DFT results

* Ba6Bi2AsN in No. 14: r2SCAN+rVV10 shifted to the HSE06 gap computed onset above band gap 0.30 eV, onset of direct absorption at 10 per μm 1.97 eV, direct absorption at 589 nm 15 per μm, efficiency of an ideal solar cell 0.5 μm thick by direct absorption 25.8 %
* BaMgAgGa2 in No. 44: r²SCAN absorption of a small sphere in water (400 to 700 nm) 16 μm²/μm³, absorption of a small sphere in water (700 to 1350 nm) 6.2 μm²/μm³
* LaYH2I4 in No. 187: r2SCAN+rVV10 distance to the next valence band 0.47 eV
* NHS2O4Cl2 in No. 14: r2SCAN+rVV10 shifted to the HSE06 gap refractive index at long wavelengths 1.68, electronic permittivity 2.82, refractive index at 589 nm 1.70, birefringence at long wavelengths 0.087, birefringence at 589 nm 0.097, Abbe number 50
* BaMg2Zn4Al in No. 166: r²SCAN mean Bader charge (Ba) 1.21 e, mean Bader charge (Mg) 1.44 e, mean Bader charge (Zn) -1.08 e, mean Bader charge (Al) 0.22 e
* RbKAgBr3 in No. 11: r2SCAN+rVV10 formation energy -1.44 eV/atom
* Rb2GeBr2Cl4 in I4/mmm: r2SCAN+rVV10 volume 28.0 Å³/atom
* BaBiAuSe3 in No. 11: HSE06 computed least direct gap 1.30 eV, computed band gap with spin-orbit coupling 0.59 eV, computed least direct gap with spin-orbit coupling 0.66 eV